DFT (PBEsol) run on Hf3Ir3GaGe2 [P-62m], (10-10) surface, 16.9 Å film finished: average DOS within approximately ±0.2 eV of the Fermi level = 0.474 states/eV per atom